When HfO₂ (Pbcn, #60) is calculated with OFR2, the electron effective mass is 0.99 m_e.
We ran HSE06+D3(BJ) on ordered Cd₀.₅Hg₀.₅Te (P2₁/c, #14) and found that its electron effective mass is 0.21 m_e.
When ordered LiGaSe₀.₅S₁.₅ (C2, #5) is calculated with DFT-PBEsol, the electron effective mass is 0.30 m_e.
When a sheet of In2Al2S3Se is calculated with DFT (LDA), the electron effective mass is 0.41 m_e.
When SnPbGe10S2Se10 (Cm) is calculated with SCAN+rVV10 (remark: doubtful: the gap is so narrow that the bands may be inverted), the electron effective mass is 0.19 m_e.
When ordered KAlSe₀.₅S₀.₅Te (C2, #5) is calculated with DFT-PBEsol, the electron effective mass is 0.26 m_e.
When a free-standing 2D crystal of SrH₂S₂ (P-3m1, #164) (4 layers) is calculated with BEEF-vdW, the electron effective mass is 0.46 m_e.
When Bi₂Sr₃ (R-3c, #167) is calculated with r²SCAN+SOC, the electron effective mass is 0.13 m_e.